Within r2SCAN meta-GGA, a sheet of FeTaSe4 (+3.6% uniaxial strain along a shortest lattice vector, other dimensions held) is found to have a density of states within about 0.2 eV of the Fermi energy of 0.254 states/eV per atom, an energy relative to the unstrained structure of 12.59 meV per atom and a 2D uniaxial stress σ (positive in tension) of 3.346 N/m.
Within DFT (PBE), trigonal ordered In0.5Ga0.5P (P3m1) is found to have a density of 4.333 g/cm3, an average nearest-neighbor distance of 2.437 Å, a cell length a of 4.042 Å, a c-axis length of 6.677 Å and an average nearest-neighbor distance at the 4-coordinate P site of 2.486 Å.
rhombohedral Zn2TiGeO6 (R3) was studied in rigid-ion Morse (force field), where its bulk modulus equals 178 GPa.
Within PBE+D3(BJ), trigonal InGaAlAs3 (P3m1) (+1.5% uniaxial strain along [11-20], other dimensions held) is found to have an energy relative to the unstrained structure of 1.943 meV per atom and a uniaxial stress (+ tensile, − compressive) of 1.637 GPa.
Within GFN1-xTB (tight binding), trigonal ordered MoS0.25Se1.75 (P3m1) (remark: doubtful: it relaxed to a cell whose proportions differ from the given one's by over 8%) is found to have a cell volume per atom of 20 Å³/atom.
Within r2SCAN meta-GGA, trigonal LiCu2 (P-3m1) (remark: without LO-TO splitting) is found to have a highest-frequency Γ mode without LO–TO splitting of 396 cm-1.
tetragonal MgCu2 (I4/mmm) (+1.5% uniaxial strain along [100]) was studied in DFT (PBE) (remark: doubtful), where its energy relative to the unstrained structure equals -0.556 meV per atom.
Within r2SCAN meta-GGA, hexagonal ordered InGa0.5Al0.5O3 (P-6m2) (+2% biaxial strain in the (0001) plane, other dimensions held) (remark: without LO-TO splitting) is found to have a highest-frequency Γ mode without LO–TO splitting of 715 cm-1.
Within GW (G0W0@PBE), HfSSe (P3m1) is found to have a calculated minimum vertical band gap of 2.397 eV.
rhombohedral PbTiO3 (PTO) (R3m) was studied in BLYP, where its calculated band-gap energy equals 2.7 eV.
Within PBE+D3(BJ), Ta2NiS5 (Cmcm) is found to have a maximum first-shell bond length around sulfur of 2.526 Å.
Within PBE0@PBE, tetragonal ordered Ba0.5Sr0.5HfO3 (P4/mmm) (+0.8% biaxial strain in the (110) plane) is found to have a calculated band-gap energy of 6.1 eV.